Simulation summary

Within DFT-r2SCAN, Ir1 P4 Si4 (P1) is found to have an interband ε2 (0.5 eV) of 46, an interband ε2 (0.75 eV) of 19, an interband ε2 (1 eV) of 9.0, an interband ε2 (1.25 eV) of 5.9, an interband ε2 (1.5 eV) of 4.0 and an interband ε2 (2 eV) of 1.8.
C13H18N2O5 (P21) was studied in r2SCAN + spin-orbit coupling, where its valence spin splitting equals 0.00 meV and its conduction spin splitting equals 0.00 meV.
RbCmO2 (R-3m) was studied in DFT-r2SCAN, where its electron mass (in the ab plane) equals 0.44 m_e and its electron mass (along c) equals 0.53 m_e.
Within DFT-r2SCAN, Rh2 Si2 Y1 (P4/nmm) is found to have a resistivity times mean free path along worst axis of 24.0 ×10⁻¹⁶ Ω m².
C12H21N2NaS (P-1) was studied in r2SCAN+rVV10, where its bulk modulus equals 12 GPa.
C12H11Br2NO2 (P-1) was studied in r2SCAN+rVV10, where its elastic constant (C24) equals 1.8 GPa, its elastic constant (C25) equals -2.0 GPa, its elastic constant (C26) equals 2.4 GPa, its elastic constant (C34) equals -2.1 GPa, its elastic constant (C35) equals -7.7 GPa and its elastic constant (C36) equals 1.2 GPa.
O12 Rb2 Rh1 Te3 (R-3m) was studied in DFT-r2SCAN, where its electrons per atom (filled shells, Rb 4p) equals 6.0, its band centre from the valence band top (filled shells, Rb 4p) equals -9.52 eV, its electrons per atom (filled shells, Rh 4d) equals 6.9, its band centre from the valence band top (filled shells, Rh 4d) equals -3.41 eV, its electrons per atom (filled shells, Te 5s) equals 0.7 and its band centre from the valence band top (filled shells, Te 5s) equals -10.96 eV.
Au8 Mg1 Pd6 (R-3) was studied in DFT-r2SCAN, where its field gradient Vzz (Mg) equals 0.56 ×10²¹ V/m², its field gradient's asymmetry (Mg) equals 0.00, its quadrupole coupling size (Mg) equals 2.68 MHz, its highest NQR line (Mg) equals 0.804 MHz, its field gradient Vzz (Pd) equals 1.96 ×10²¹ V/m² and its field gradient's asymmetry (Pd) equals 0.49.
Ag5 Au12 Ba2 (R-3m) was studied in DFT-r2SCAN, where its calculated band gap with spin-orbit coupling equals 0.00 eV.
Within DFT-r2SCAN, Cu1 F6 Hg1 K2 (I4/m) is found to have a nearest neighbours (Cu–F) of 1.90 Å, a nearest neighbours (Hg–F) of 2.15 Å and a nearest neighbours (K–F) of 2.73 Å.
Au4 Sb1 Sn1 (P1) was studied in DFT-r2SCAN, where its bulk modulus equals 92 GPa.
Within DFT-r2SCAN, Cu2 Nb1 Ti2 Zn5 (P4/mbm) is found to have a colour CIELAB (L*) of 80, a colour CIELAB (a*) of 1, a colour CIELAB (b*) of 3 and a colour CIELAB (C*) of 3.
Within r2SCAN+rVV10, As2 Ba1 In2 (P63/mmc) is found to have a reflectance (450 nm) of 46 %, a reflectance (550 nm) of 42 %, a reflectance (633 nm) of 39 % and a reflectance (650 nm) of 38 %.
Au1 Ba4 O1 (P21/m) was studied in DFT-r2SCAN, where its volume equals 47.2 Å³ per atom.
Au1 La1 Mg2 Pt1 (I4mm) was studied in DFT-r2SCAN, where its shear modulus equals 22.8 GPa, its Young's modulus equals 62.5 GPa, its Poisson ratio equals 0.37, its density equals 8.75 g/cm³, its hydrostatic bulk modulus equals 80.3 GPa and its universal anisotropy index equals 0.16.
TaVCrRu (P4mm) was studied in DFT-r2SCAN, where its mean Bader basin volume (Ta) equals 14.3 Å³, its mean Bader basin volume (V) equals 10.5 Å³, its mean Bader basin volume (Cr) equals 13.0 Å³ and its mean Bader basin volume (Ru) equals 18.1 Å³.